Within r2SCAN+rVV10, H2 adsorbed on methylated amorphous SiO2 (a model of SiOCH), with 2.8 Si-CH3 and 1.4 OH per nm², carrying the product of O-H* + Ru(PhEt)(Et-chd) → O-Ru(PhEt)(Et-chd·H)* (supercell area of 1.45 nm²) (remark: not checked against measurements; one patch of a glass that a learned potential made; the slab may have a lower form) is found to have an adsorption energy for molecular (undissociated) adsorption, negative if favourable of -0.05 eV.